Calculations on MoCl5 adsorbed on a full inhibitor layer of butanal (bound by butanal → C4H7O* + H*; 3.8 per nm²), less one molecule per cell, on bare C54-TiSi2(001) (1.57 nm² cell) with r²SCAN+rVV10 (remark: a better pose may have been missed; the slab has a lower form) yield a shortest distance from the molecule's Cl to the surface's Ti of 2.53 Å, a h(Mo) of the precursor above the uppermost heavy atom of the unperturbed layer of -0.1 Å and a total Bader charge of the adsorbed molecule of -0.78 e.